Simulation summary

- ScCo4In (space group P6_3mc): r2SCAN meta-GGA Js 0.92 T, degree of spin polarisation at the Fermi energy -51 %
- CuAl(SO4)2Cl·14H2O (space group P-1): r²SCAN+rVV10 Js 0.023 T
- Na8VP4 (space group Fd-3m): r2SCAN meta-GGA Js 0.039 T, degree of spin polarisation at the Fermi energy 100 %
- Y5MgIn3 (space group P6_3/mcm): r2SCAN meta-GGA Js 0.051 T, degree of spin polarisation at the Fermi energy 30 %